DFT results

an orthorhombic (Pca2_1) Hf0.5Zr0.5O2(111) ferroelectric capacitor with Ru(0001) electrodes at zero bias (6 cation planes thick, ordered alloy, hcp Ru strained to fit the film, abrupt single-domain model, polarization counted from cubic fluorite, with In in place of all the outermost cations and 1/2 O removed for each outermost cation at its top interface, polarized toward the top interface, at the interface that the polarization points away from) was studied in r²SCAN+rVV10 (remark: not checked against measurements), where its interfacial O–Ru contact density (O in the film, Ru in the electrode) equals 11.0 per nm², its length of the shortest contact between oxygen in the film and ruthenium in the electrode equals 1.97 Å, its mean contact distance d(O_film–Ru_electrode) equals 2.17 Å, its interfacial Zr–Ru contact density (Zr in the film, Ru in the electrode) equals 17.7 per nm², its length of the shortest contact between zirconium in the film and ruthenium in the electrode equals 3.00 Å and its mean contact distance d(Zr_film–Ru_electrode) equals 3.47 Å.

Within r²SCAN+rVV10, an orthorhombic (Pca2_1) HfO2(111) ferroelectric capacitor with Ru(0001) electrodes at zero bias (6 cation planes thick, hcp Ru strained to fit the film, abrupt single-domain model, polarization counted from cubic fluorite, with 1/2 F added for each outermost cation at its top interface, polarized away from the top interface, at the interface that the polarization points away from) (remark: not checked against measurements) is found to have an interfacial O–Ru contact density (O in the film, Ru in the electrode) of 11.1 per nm², a length of the shortest contact between oxygen in the film and ruthenium in the electrode of 2.01 Å, a mean contact distance d(O_film–Ru_electrode) of 2.17 Å, an interfacial F–Ru contact density (F in the film, Ru in the electrode) of 2.2 per nm², a length of the shortest contact between fluorine in the film and ruthenium in the electrode of 2.02 Å and a mean contact distance d(F_film–Ru_electrode) of 2.02 Å.